BePbN$_{2}$ [I-42d] by MACE-MPA-0 (machine-learned potential) => bulk modulus B$_{0}$ 156 GPa
BaSr$_{3}$O$_{3}$ [Imm2] by DFT (r2SCAN) => V/N 27.8 Å3/atom
Ga$_{6}$NAs$_{5}$ [P3m1] by M05 => computed band gap E$_{g}$ 0.70 eV
In$_{2}$Sb$_{4}$N$_{3}$P$_{3}$ [P3m1] by TASK => density of states within about 0.4 eV of the Fermi energy 0.333 states/eV per atom
Nb2TaVGe2 [Immm] by optB88-vdW => V/N 16.6 Å3/atom
NaSnPO$_{5}$ [C2/c] by hybrid DFT (HSE06) => computed band gap E$_{g}$ 5.18 eV
BiTe$_{2}$Cl$_{4}$ [P-1] by DFT (LDA) (remark: doubtful: it relaxed to a cell whose proportions differ from the given one's by over 8%) => V/N 29.7 Å3/atom
GaB$_{2}$P$_{3}$ [Imm2] by PBEsol+D3(BJ) (remark: doubtful: it includes the strain energy of another functional's geometry) => heat of formation -0.27 eV/atom
MgSn$_{3}$O$_{4}$ [I4mm], +3.6% [110]/[001] shear strain by DFT (LDA) => conduction-band effective mass 0.47 mₑ
Mo$_{2}$Co$_{5}$Rh [Amm2], (010) plane strained biaxially by +3%, remaining dimensions unchanged by HSE03 => computed band gap E$_{g}$ 0.00 eV
IrPd$_{2}$ [I4/mmm], under an applied pressure of 4 GPa by PET-MAD-S 1.6 (machine-learned potential) => V/N 14.3 Å3/atom
Nb$_{5}$CoZn$_{4}$ [P4/mmm] by DFT (PBEsol) => V/N 15.1 Å3/atom
CrPd5P [P4/mmm] by DFT (LDA) => V/N 14.1 Å3/atom
WInO4 [Cmmm] by DFT (r2SCAN) => heat of formation -2.01 eV/atom
Ca$_{2}$Bi$_{2}$S$_{7}$ [Imma] by DFT (r2SCAN) (remark: doubtful) => density of states within about 0.4 eV of the Fermi energy 0.220 states/eV per atom
MgPb$_{3}$S$_{2}$SeTe [I4mm] by r2SCAN0 => computed band gap E$_{g}$ 2.16 eV